Calculated properties

When a Si atom (in SiH; bonded to H, and to 2 Ru of the surface) of reacted SiH3 (split into SiH (on Ru) and 2 × H (on Ru)) on bare RuAl(110) (coverage 1.00 per nm²) is calculated with PBEsol ΔSCF on r²SCAN+rVV10 geometries (remark: its lab check passed, but had no case like this; other products may be lower), the Si 2p3/2 BE (vs. E_F, one-point calibration to experiment) is 99.37 eV.
When a surface Si atom (bonded to 4 Si; 2.9 Å below the surface's top heavy atom; one of 8 alike) of dimerized Si(100) (2×1) fully covered by NH2/H pairs, one per dimer, with the NH2 groups in line along one side of the row is calculated with HSE06 ΔSCF on r²SCAN+rVV10 geometries, the silicon 2p3/2 ionisation energy referred to the vacuum level and calibrated against one measured line is 103.23 eV and the binding energy offset of the silicon 2p3/2 photoemission peak from the substrate's own peak is -0.13 eV.
When a surface Si atom (bonded to 4 Ni and Si, and to N of the adsorbate; level with the adsorbate-free surface's top heavy atom) beside intact adsorbed N2O on pristine NiSi(010) in the Pnma setting with b as the smallest lattice parameter (adsorbed at an areal density of 0.89/nm²) is calculated with RPBE ΔSCF on r²SCAN+rVV10 geometries (remark: its lab check passed, but had no case like this; the thin slab distorts; the surface is metastable, as it has a lower form; at best metastable, as a reacted form is lower; a bond of the surface opens), the Si 2p3/2 BE (vs. E_F, one-point calibration to experiment) is 99.64 eV and the binding energy offset of the silicon 2p3/2 photoemission peak from the substrate's own peak is -0.04 eV.
When a surface Si atom (bonded to O and 2 C, and to F of the adsorbate; 1.4 Å below the adsorbate-free surface's top heavy atom) beside reacted SiF4 (split into CH3F3Si (with CH3 from the slab, with no bond to the surface) and F (on Si)) on (101)-oriented α-cristobalite SiO2 with surface concentrations of 2.4 × 10¹⁴ OSi(CH3)3/cm² and 2.4 × 10¹⁴ OH/cm² (adsorbed at an areal density of 0.61/nm²) is calculated with PBEsol ΔSCF on r²SCAN+rVV10 geometries (remark: its lab check passed, but had no case like this; one of several forms of this termination; other products may be lower), the Si 2p3/2 core ionization energy (relative to the vacuum level of the surface with no adsorbate, calibrated using one experimental peak) is 107.18 eV and the binding energy offset of the silicon 2p3/2 photoemission peak from the substrate's own peak is -0.40 eV.
We ran PBEsol ΔSCF on r²SCAN+rVV10 geometries on a surface Si atom (bonded to 3 Co and 2 Si, and to Cl and Mo of the adsorbate; 0.1 Å above the adsorbate-free surface's top heavy atom) beside reacted MoCl5 (split into Cl3Mo (on Co and Si), Cl (on Co and Si) and Cl (on Si)) on CoSi2(111) (bare, Si-Co-Si termination) (adsorbed at an areal density of 0.91/nm²) (remark: its lab check passed, but had no case like this; other products may be lower) and found that its Si 2p3/2 BE (vs. E_F, one-point calibration to experiment) is 99.83 eV and its binding energy offset of the silicon 2p3/2 photoemission peak from the substrate's own peak is 0.25 eV.
When a Si atom (in C3H8Si; bonded to 3 C, and to N of the surface) of reacted SiMe3Cl (split into C3H8Si (on N and Si), H (on N) and Cl (on Si)) on bare β-Si3N4(0001) (coverage 0.67 per nm²) is calculated with r²SCAN ΔSCF on r²SCAN+rVV10 geometries (remark: its lab check passed, but had no case like this; the surface is metastable, as it has a lower form; other products may be lower), the Si 2p3/2 core ionization energy (relative to the vacuum level of the surface with no adsorbate, calibrated using one experimental peak) is 106.12 eV, the binding energy offset of the silicon 2p3/2 photoemission peak from the substrate's own peak is -0.69 eV, the Si 2p3/2 initial-state shift vs. the substrate line is -0.87 eV and the final-state term of ΔE_B(Si 2p3/2) relative to the substrate peak is 0.18 eV.
We ran PBEsol ΔSCF on r²SCAN+rVV10 geometries on a surface Si atom (bonded to Si and 2 Ge, and to Hf of the adsorbate; 0.1 Å above the adsorbate-free surface's top heavy atom) beside the adsorbed product of the step Si-H* + Hf(NMe2)4 → Si-Hf(NMe2)3* + HNMe2 on Si0.5Ge0.5(100)-(2×1):H with one H per dimer atom (adsorbed at an areal density of 0.82/nm²) (remark: its lab check passed, but had no case like this; one random arrangement of the alloy; the product may have lower forms) and found that its Si 2p3/2 core ionization energy (relative to the vacuum level of the surface with no adsorbate, calibrated using one experimental peak) is 103.71 eV and its binding energy offset of the silicon 2p3/2 photoemission peak from the substrate's own peak is -0.38 eV.
When a Si atom (bonded to 2 N and 2 C) of intact adsorbed SiMe2(NMe2)2 on InGaZnO4 (amorphous, 6.9 surface OH per nm²) (adsorbed at an areal density of 0.86/nm²) is calculated with PBEsol ΔSCF on r²SCAN+rVV10 geometries (remark: its lab check passed, but had no case like this; one small patch, and a learned potential made the glass; the surface is metastable, as it has a lower form; a bond of the surface opens), the Si 2p3/2 core ionization energy (relative to the vacuum level of the surface with no adsorbate, calibrated using one experimental peak) is 106.00 eV.